At the r²SCAN-D4//ωB97X-D3(BJ) level, the gas-phase dissociative ionization e⁻ + P(vinyl)2 → P(vinyl) + C2H3⁺ + 2 e⁻ (remark: not checked against measurements) shows a thermochemical reaction threshold ΔE(0 K) of 11.97 eV.
At the ωB97M-V//ωB97X-D3(BJ) level, the gas-phase ion-pair formation e⁻ + PMe2(OSiMe3) → PMe(OSiMe3)⁺ + CH3⁻ + e⁻ (remark: not checked against measurements) shows a thermochemical reaction threshold ΔE(0 K) of 9.75 eV.
At the CCSD(T)//ωB97X-D3(BJ) level, the gas-phase dissociative electron attachment e⁻ + nPrNH2 → nPr + NH2⁻ (parent molecule: propylamine) (remark: not checked against measurements) shows a thermochemical reaction threshold ΔE(0 K) of 2.86 eV.
According to PBE0-D3(BJ)//ωB97X-D3(BJ), the gas-phase EI fragmentation of Ag(allyl) giving Ag⁺ + allyl• + 2e⁻ (remark: not checked against measurements) has a thermochemical reaction threshold ΔE(0 K) of 8.77 eV.
At the B2GP-PLYP-D3(BJ)//ωB97X-D3(BJ) level, the gas-phase dissociative electron attachment e⁻ + SiPhF3 → SiF3⁻ + Ph (remark: not checked against measurements) shows a thermochemical reaction threshold ΔE(0 K) of 2.40 eV.
At the B2GP-PLYP-D3(BJ)//ωB97X-D3(BJ) level, dissociative electron attachment to gas-phase HfCl(NH$_2$)$_3$ yielding Hf(NH$_2$)$_3$⁻ + Cl (remark: not checked against measurements) shows a thermochemical reaction threshold ΔE(0 K) of 5.23 eV.
At the B2GP-PLYP-D3(BJ)//ωB97X-D3(BJ) level, the gas-phase dissociative ionization e⁻ + AlMe2(NEt2) → AlMe(NEt2) + CH3⁺ + 2 e⁻ (remark: not checked against measurements) shows a thermochemical reaction threshold ΔE(0 K) of 13.27 eV.
According to r²SCAN-D4//ωB97X-D3(BJ), the gas-phase dissociative ionization e⁻ + ZnMe(O2CH) → Zn(O2CH) + CH3⁺ + 2 e⁻ (remark: not checked against measurements) has a thermochemical reaction threshold ΔE(0 K) of 13.06 eV.
According to B2GP-PLYP-D3(BJ)//ωB97X-D3(BJ), the gas-phase dissociative electron attachment e⁻ + AsH(NHMe)2 → AsH(NHMe) + NHMe⁻ (remark: not checked against measurements) has a thermochemical reaction threshold ΔE(0 K) of 2.21 eV.
At the r²SCAN-D4//ωB97X-D3(BJ) level, the gas-phase dissociative electron attachment e⁻ + C2F3 → CF2C⁻ + F (parent molecule: trifluorovinyl radical) (remark: not checked against measurements) shows a thermochemical reaction threshold ΔE(0 K) of 2.34 eV.
According to B2GP-PLYP-D3(BJ)//ωB97X-D3(BJ), the gas-phase dissociative ionization e⁻ + PhNMe2 → C7H8N⁺ (SMILES C[N]c1ccccc1) + CH3 + 2 e⁻ (parent molecule: N,N-dimethylaniline) (remark: this method's mean absolute error is over its lab check's limit) has a thermochemical reaction threshold ΔE(0 K) of 10.47 eV.
At the B2GP-PLYP-D3(BJ)//ωB97X-D3(BJ) level, the gas-phase ion-pair formation e⁻ + Hf(OMe)4(PH3) → Hf(OMe)4⁻ + PH3⁺ + e⁻ (remark: not checked against measurements) shows a thermochemical reaction threshold ΔE(0 K) of 10.68 eV.
According to CCSD(T)//ωB97X-D3(BJ), the gas-phase dissociative electron attachment e⁻ + pyrrole → C4H4N (SMILES C1=C[N]C=C1) + H⁻ (remark: not checked against measurements) has a thermochemical reaction threshold ΔE(0 K) of 3.30 eV.
At the B2GP-PLYP-D3(BJ)//ωB97X-D3(BJ) level, dissociative ionization of gaseous GaF by electron impact to form Ga⁺ + F + 2 e⁻ (remark: not checked against measurements) shows a thermochemical reaction threshold ΔE(0 K) of 11.93 eV.
At the PBE0-D3(BJ)//ωB97X-D3(BJ) level, the gas-phase DI channel e⁻ + SiOCl$_2$ → 2e⁻ + SiOCl⁺ + Cl (remark: not checked against measurements) shows a thermochemical reaction threshold ΔE(0 K) of 13.68 eV.
According to r²SCAN-D4//ωB97X-D3(BJ), the gas-phase ion-pair formation e⁻ + ZrCpBr3 → ZrCpBr2⁺ + Br⁻ + e⁻ (remark: not checked against measurements) has a thermochemical reaction threshold ΔE(0 K) of 7.59 eV.
At the B2GP-PLYP-D3(BJ)//ωB97X-D3(BJ) level, the SI$_2$ + O⁺ + 2e⁻ channel in the electron ionization of gas-phase SOI$_2$ (remark: not checked against measurements) shows a thermochemical reaction threshold ΔE(0 K) of 17.48 eV.
According to PBE0-D3(BJ)//ωB97X-D3(BJ), electron-impact ion-pair formation from gas-phase IrBr(CO) giving Ir(CO)⁺ and Br⁻ (remark: not checked against measurements) has a thermochemical reaction threshold ΔE(0 K) of 8.29 eV.
According to PBE0-D3(BJ)//ωB97X-D3(BJ), the gas-phase dissociative ionization e⁻ + Rh(MeCp)(C2H4)2 → Rh(C2H4)2 + MeCp⁺ + 2 e⁻ (remark: not checked against measurements; a ground state's spin is unsure) has a thermochemical reaction threshold ΔE(0 K) of 11.22 eV.
At the CCSD(T)//ωB97X-D3(BJ) level, the gas-phase ion-pair formation e⁻ + TiF(OH)3 → TiF(OH)2⁺ + OH⁻ + e⁻ (remark: not checked against measurements) shows a thermochemical reaction threshold ΔE(0 K) of 10.78 eV.
At the r²SCAN-D4//ωB97X-D3(BJ) level, the gas-phase ion-pair formation e⁻ + Hf(NH2)2(NMe2)2 → Hf(NH2)2(NMe2)⁺ + NMe2⁻ + e⁻ (remark: not checked against measurements) shows a thermochemical reaction threshold ΔE(0 K) of 9.02 eV.
At the r²SCAN-D4//ωB97X-D3(BJ) level, the gas-phase dissociative electron attachment e⁻ + SnMe3(SiMe3) → SnMe3⁻ + SiMe3 (remark: not checked against measurements) shows a thermochemical reaction threshold ΔE(0 K) of 1.19 eV.
At the PBE0-D3(BJ)//ωB97X-D3(BJ) level, dissociative electron attachment to gas-phase SiHFBr yielding SiHF⁻ + Br (remark: not checked against measurements) shows a thermochemical reaction threshold ΔE(0 K) of 2.01 eV.
At the ωB97M-V//ωB97X-D3(BJ) level, the gas-phase dissociative ionization e⁻ + Mo(O)Me → MoO⁺ + CH3 + 2 e⁻ (remark: not checked against measurements; a ground state's spin is unsure) shows a thermochemical reaction threshold ΔE(0 K) of 10.42 eV.